Computed values

r²SCAN ΔSCF on r²SCAN+rVV10 geometries gives a surface Al atom (bonded to 3 N, and to C of the adsorbate; 1.8 Å below the adsorbate-free surface's top heavy atom) beside reacted InMe3 (split into C2H6In (on Al and F) and CH3 (on Al)) on AlN(0001) with 3/4 ML of F (1 ML = one per top-layer Al atom) (surface coverage 1.00 nm⁻²) (remark: its lab check passed, but had no case like this; the slab has an unscreened polarization field; the slab's own field lowers the top's lines by roughly 0.55 eV against the substrate's; other products may be lower) an Al 2p3/2 CLS relative to the substrate component of 0.36 eV and an Al 2p3/2 CLS in the initial-state approximation, relative to the substrate peak of 0.34 eV. HSE06 ΔSCF on r²SCAN+rVV10 geometries gives a surface Al atom (bonded to 4 O, and to O of the adsorbate; 1.8 Å below the adsorbate-free surface's top heavy atom) beside intact adsorbed BuPO3H2 on a-Al₂O₃ functionalized with OH at 7.2 groups/nm² (surface coverage 0.45 nm⁻²) (remark: its lab check passed, but had no case like this; one small patch, and a learned potential made the glass; the surface is metastable, as it has a lower form) an Al 2p3/2 CLS relative to the substrate component of 0.65 eV.